compound; system; theory; remark; result
amorphous HfO2 with 6.7 OH groups/nm²; "I atom (bonded to Si; accepting an H bond from O; one of 3 alike) of intact adsorbed SiI4, coverage 0.84 per nm²"; HSE06 ΔSCF on r2SCAN+rVV10 geometries; "its lab check passed, but had no case like this; one small patch, and a learned potential made the glass; at best metastable, as a reacted form is lower"; I 3d5/2 binding energy (referenced to the vacuum level of the adsorbate-free surface, calibrated to one measured line) 623.31 eV
uncovered (0001) face of cobalt; "I atom (bonded to 3 Co of the surface; one of 4 alike) of reacted SiI4 (split into Si (on Co) and 4 × I (on Co)), coverage 1.19 per nm²"; PBEsol ΔSCF on r2SCAN+rVV10 geometries; "its lab check passed, but had no case like this; other products may be lower"; I 3d5/2 BE (vs. E_F, one-point calibration to experiment) 619.53 eV